First-principles data

K3LiO2 (space group Ibam) was studied in DFT-PBEsol, where its calculated smallest direct gap equals 1.879 eV. Within CAM-B3LYP, lithium magnesium zinc nitride (Li2MgZnN2) (space group R3m) is found to have a calculated band gap of 5.78 eV. Within DFT-PBEsol, ScNa2O6I (space group R-3) is found to have an elastic Debye temperature of 558.8 K. Within r²SCAN0, CdI2-type SiS2 (space group P-3m1) (-1% uniaxial strain along [11-20]) is found to have a calculated smallest direct gap of 3.886 eV. Within DFT-r2SCAN, InAl3Sb4 (space group P3m1) (+3% biaxial strain in the (11-20) plane) is found to have an energy relative to the unstrained cell of 18.39 meV/atom and a mean in-plane stress, positive in tension of 3.091 GPa. Within DFT-PBEsol, the Sc-Ni-Zn compound Sc3Ni2Zn (space group P4/mmm) is found to have a lowest optical phonon at the zone centre (negative if imaginary) of 93.82 cm⁻¹. hafnium tin sulfide (HfSn2S6) (space group R-3) (at 0.5 GPa) was studied in optB86b-vdW, where its calculated smallest direct gap equals 0.897 eV. Within DFT (LDA), gold indium telluride (AuInTe2) (space group I-42d) is found to have a formation energy of -0.18 eV/atom. Within DFT (LDA), the Mg-Pt-In compound MgPt2In (space group I4/mmm) (-1.5% biaxial strain in the (001) plane) is found to have a volume of 15.7 Å³/atom. titanium niobium antimonide (Ti2NbSb) (space group P4/mmm) was studied in DFT (LDA) (remark: without LO-TO splitting), where its highest zone-center phonon frequency equals 262 cm-1. the V-Fe-Al compound V2Fe3Al (space group P4/mmm) was studied in DFT-r2SCAN, where its volume equals 11.6 Å³/atom. BaSrCa2S4 (space group Cmmm) was studied in DFT-HSE06, where its calculated band gap equals 3.30 eV. the Ba-In compound BaIn2 (space group P6/mmm) was studied in PET-OMat-S (machine-learned potential), where its formation energy equals -0.43 eV/atom. Within HSE06+D3(BJ), Lu2BrClI4 (space group Pm) is found to have a formation energy of -2.01 eV/atom. TlGaF6 (space group R-3) was studied in DFT-HSE06, where its calculated smallest direct gap equals 4.958 eV. Within DFT-r2SCAN, gold zinc aluminum telluride (AuZn2AlTe4) (space group I-42m) (remark: doubtful) is found to have a lattice thermal conductivity along the c axis at 300 K of 1.323 W/(m K).